Calculated properties

Task: estimate the rev-vdW-DF2 result for Zr in place of one Sc atom 2.6 Å below the Al/Sc-terminated Al3Sc(111) surface.
Answer: Zr z-coordinate relative to the top atoms of the clean slab (positive towards vacuum) -2.64 angstrom, Zr displacement from the ideal lattice site 0.05 angstrom, distance from the zirconium atom to its nearest aluminum neighbor 2.85 angstrom, Bader charge on Zr 0.73 e and maximum host-atom displacement 0.04 angstrom

Task: estimate the r2SCAN result for the perfect 60° dislocation in AlP (F-43m) (Burgers vector 1/2⟨110⟩, line along ⟨110⟩, glide plane (111), core structure: glide set, with a 5/7 ring and a single period, dipole array with cores 19 Å apart) (remark: not checked against measurements; depends a little on where the elastic correction puts the line).
Answer: mean core energy of the Al and P cores for a core radius of one Burgers vector 0.463 eV/Å

Q: What does r2SCAN+rVV10 give for HBr on fluorinated rutile TiO₂(110) (5.2 terminal F and 5.2 bridging F per nm²) (molecular adsorption, coverage 0.87 nm⁻²) (remark: the surface is metastable, as it has a lower form)?
A: The sum of the net atomic Bader charges over the adsorbate is 0.02 e and the change in vacuum level on adsorption is 0.13 eV.

Task: estimate the rev-vdW-DF2//r2SCAN+rVV10 result for GaMe3 adsorbed on bare amorphous InGaZnO4 (molecular adsorption, coverage 0.86 nm⁻²) (remark: not checked against measurements; one small patch, and a learned potential made the glass; at best metastable, as a reacted form is lower in r2SCAN+rVV10).
Answer: E_ad (negative values indicate attraction to the surface) -1.31 eV

Q: What does r2SCAN give for Hf-substituted In₂O₃ (Ia-3, 3.12% of In atoms replaced, dopant density 9.5×10²⁰ cm⁻³) (ordered array of neutral impurities, 6 nearest-neighbor O, pure host's r2SCAN lattice, local symmetry 2, spin-orbit coupling neglected) (remark: the same calculation in HSE06 missed its lab check; another form is close in energy, and other methods may prefer it)?
A: The calculated change in the gap between the host-like VBM and CBM on doping is 0.074 eV.

Task: estimate the HSE06 on r2SCAN geometries result for Rh on Si's site at the Lomer edge dislocation in Si (Fd-3m) (Burgers vector 1/2⟨110⟩, line along ⟨110⟩, glide plane (001), core structure: 5/7 ring, one defect per 15.4 Å of line) (remark: the same calculation in r2SCAN missed its lab check; the crystal between the cell's cores is strongly sheared).
Answer: segregation energy to the dislocation with E_F at VBM + 0.23 eV, sign chosen so that positive means attraction 0.42 eV and segregation energy to the dislocation with E_F at VBM + 0.93 eV, sign chosen so that positive means attraction 1.28 eV

Task: estimate the LAK + Boltzmann transport with a constant relaxation time result for TiP-type hafnium phosphide (#194) (after r2SCAN structural relaxation) (remark: the same calculation in r2SCAN missed its lab check on Hall coefficients for a constant mean free path).
Answer: ordinary R_H (B ∥ a, B → 0, 295 K) -17.9 ×10⁻¹⁰ m³/C, ordinary weak-field Hall coefficient at 295 K with the field along the c axis (negative for electron-like carriers) -5.92 ×10⁻¹⁰ m³/C and orientation-averaged normal Hall coefficient at 295 K (low field, negative for n-type conduction) -13.9 ×10⁻¹⁰ m³/C

Q: What does r2SCAN+rVV10 give for the reaction Hf-O + HF → Hf-F + H-O of one molecule with one Hf-O bond in non-crystalline HfO₂ (on average for 3 bonds taken as representative) (remark: this method missed its lab check on reaction energies; a learned potential made the glass; the search is unsure in glasses with a metal; many such bonds gave no path; at some sites the attacked bond doesn't fully break)?
A: The reaction energy ΔE referenced to the isolated molecule and the bare glass, negative if favorable is -0.24 eV.

Task: estimate the PBEsol on HSE06 geometries result for a Fe–vacancy defect pair (Fe(Ga)–V(N)) in gallium nitride (charge +2, spin 2, about Cs symmetry, nucleus: Ga with 4 N at 1.94 to 1.96 Å, 3.2 Å from the atom with the most spin, mean of 2 alike) (remark: the isotropic part lacks core polarization).
Answer: A_iso(⁶⁹Ga) 16.8 MHz and b(⁶⁹Ga) (axial hf term, A∥ = a + 2b) 1.74 MHz

Task: estimate the r2SCAN+rVV10//rev-vdW-DF2 result for SiH₃N(CH₃)₂(ads) → SiH₂N(CH₃)₂(ads) + H(ads) on the Mo(111) surface (remark: the same calculation in rev-vdW-DF2 missed its lab check; it probably has a faster way to split).
Answer: E_a from the adsorbed reactant 0.03 eV and E_a,app (from the gas-phase reactant) -2.54 eV

Q: What does RPBE//rev-vdW-DF2 give for the reaction SiF3I* → SiF2I* + F* on Si-terminated C49-TiSi2(021) (axes a < c < b) (remark: the path may rise further; only an estimate, as no saddle converged; the reactant is unbound in this method, so this means little)?
A: The E_a from the adsorbed reactant is 0.53 eV.

Task: estimate the r2SCAN+rVV10//rev-vdW-DF2 result for the reaction Ti(N(CH3)2)3(Cp)* → Ti(N(CH3)2)2(Cp)* + N(CH3)2* on Al-terminated γ-TiAl(110) (remark: the same calculation in rev-vdW-DF2 missed its lab check; the energy of spin polarization is rev-vdW-DF2's; the slab's lower magnetic state isn't used).
Answer: E_a from the adsorbed reactant 0.74 eV and E_a,app (from the gas-phase reactant) -0.40 eV

Task: estimate the r2SCAN+rVV10 result for Sb adatom on free-standing 1H-MoS₂ monolayer with a θ = 21.8° 5-7 tilt GB featuring Mo-Mo bonds (at the top of the penetration barrier) (remark: the saddle is unconfirmed).
Answer: deformation energy, E_def, of the 2D sheet 3.09 eV

Q: What does G0W0 from r2SCAN + r2SCAN+rVV10 relaxation energies give for Ge on the Te site in zinc telluride (remark: spin-orbit coupling matters here, and is left out; may be too deep; a doubtful quasiparticle; not converged with the cell's size; not checked against measurements)?
A: The trap level E_t − E_v (+/0) is 0.42 eV.

Task: estimate the HSE06 result for an interstitial Na atom in B-tantalum pentoxide (#15) (remark: a lower state may be missing; a less sure level; may be too deep; the host's gap is unsure; this method missed its lab check).
Answer: trap level E_t − E_v (+/0) 4.66 eV and trap depth E_c − E_t (+/0) 0.10 eV

Task: estimate the r2SCAN result for an O monovacancy in zinc oxide (total magnetization (μB): 0 for q = +2, 1 for q = +1) (remark: one charge is never the lowest (negative U); from an extrapolated curve; such barriers missed their lab check, and real ones can be far lower).
Answer: classical activation energy for electron capture at charge +2, from the CC diagram 0.11 eV, Marcus electron-capture barrier, q = +2 0.12 eV and non-radiative hole-capture barrier by Marcus theory, starting from charge state +1 0.00 eV